First-principles data

Zn5S2Se2Te [No. 44] by PBEsol -> lowest optical phonon at the zone centre (negative if imaginary) 46.41 cm⁻¹
In3Ga2As3Sb2 [No. 160] by PBE -> lowest optical phonon at the zone centre (negative if imaginary) 27.86 cm⁻¹
PdSeS [Pca21] by PET-OMAD-S (machine-learned potential) -> lowest optical phonon at the zone centre (negative if imaginary) 28.10 cm⁻¹
Ge2SiC3 [Cm] by PBE -> lowest optical phonon at the zone centre (negative if imaginary) 167.8 cm⁻¹
CdHgZnTe3 [P3m1] by Stillinger-Weber (force field) -> lowest optical phonon at the zone centre (negative if imaginary) 35.11 cm⁻¹
Ta2NbN3 [No. 190] by PBE -> lowest optical phonon at the zone centre (negative if imaginary) 147.4 cm⁻¹
V2CrFe [No. 123] by SevenNet-l3i5 (machine-learned potential) -> lowest optical phonon at the zone centre (negative if imaginary) -43.74 cm⁻¹
In2AlPAs2 [No. 8] by MACE-MPA-0 (machine-learned potential) -> lowest optical phonon at the zone centre (negative if imaginary) 65.66 cm⁻¹
Ba2HF3 [No. 160] by PET-MAD-S 1.6 (machine-learned potential) -> lowest optical phonon at the zone centre (negative if imaginary) 67.97 cm⁻¹
CoPdNi2 [No. 12] by EAM (force field) -> lowest optical phonon at the zone centre (negative if imaginary) 115.0 cm⁻¹
ZnGeBr6 [No. 146] by PBEsol+D3 -> lowest optical phonon at the zone centre (negative if imaginary) 66.16 cm⁻¹
InAlCO [No. 156] by MACE-MPA-0 (machine-learned potential) -> lowest optical phonon at the zone centre (negative if imaginary) 118.4 cm⁻¹
Mg2CdZnO4 [P3m1] by SevenNet-l3i5 (machine-learned potential) -> lowest optical phonon at the zone centre (negative if imaginary) 57.52 cm⁻¹
WMoS2Se2 [No. 6] by PBE+D3(BJ) -> lowest optical phonon at the zone centre (negative if imaginary) 122.7 cm⁻¹
WSiC2 [Pmn21] by MACE-MPA-0 (machine-learned potential) -> lowest optical phonon at the zone centre (negative if imaginary) 94.32 cm⁻¹
TiFeSb4 [No. 97] by SevenNet-l3i5 (machine-learned potential) -> lowest optical phonon at the zone centre (negative if imaginary) -140.1 cm⁻¹
AgAl5 [No. 10] by PET-OMat-S (machine-learned potential) -> lowest optical phonon at the zone centre (negative if imaginary) 77.10 cm⁻¹
W2CSi [No. 187] by PBEsol -> lowest optical phonon at the zone centre (negative if imaginary) 145.0 cm⁻¹
NbVN2 [P3m1] by PBEsol -> lowest optical phonon at the zone centre (negative if imaginary) 113.9 cm⁻¹
Au3AgIn [No. 156] by PBE -> lowest optical phonon at the zone centre (negative if imaginary) 44.08 cm⁻¹
NbFeCoSi [No. 216] by PBEsol -> lowest optical phonon at the zone centre (negative if imaginary) 209.2 cm⁻¹
Pt2CuAl6 [P-3m1] by PET-MAD-S 1.6 (machine-learned potential) -> lowest optical phonon at the zone centre (negative if imaginary) 68.59 cm⁻¹
RuFeCoSi [No. 216] by MACE-MPA-0 (machine-learned potential) -> lowest optical phonon at the zone centre (negative if imaginary) 210.3 cm⁻¹
InGaNAs [No. 156] by PET-OMat-S (machine-learned potential) -> lowest optical phonon at the zone centre (negative if imaginary) 63.74 cm⁻¹
In6Se5S [No. 8] by SevenNet-0+D3(BJ) (machine-learned potential) -> lowest optical phonon at the zone centre (negative if imaginary) 23.40 cm⁻¹
CuGaSSe [Cc] by PET-OMAD-S (machine-learned potential) -> lowest optical phonon at the zone centre (negative if imaginary) 66.36 cm⁻¹
TiNbCN [No. 123] by PBE -> lowest optical phonon at the zone centre (negative if imaginary) 227.1 cm⁻¹
SnSi2Ge3 [I-4m2] by SevenNet-0 (machine-learned potential) -> lowest optical phonon at the zone centre (negative if imaginary) 63.09 cm⁻¹
BiSb3Se3Te3 [No. 8] by PET-OMAD-S+D3(BJ) (machine-learned potential) -> lowest optical phonon at the zone centre (negative if imaginary) 34.50 cm⁻¹
Ti2N2O [Cmc21] by PBE -> lowest optical phonon at the zone centre (negative if imaginary) 113.9 cm⁻¹, mean electronic relative permittivity 5.993, long-wavelength refractive index (mean over directions) 2.448
RuCoPtNi [No. 99] by MACE-MPA-0 (machine-learned potential) -> lowest optical phonon at the zone centre (negative if imaginary) 86.71 cm⁻¹
NbRu2Al [No. 123] by PBE -> lowest optical phonon at the zone centre (negative if imaginary) 152.0 cm⁻¹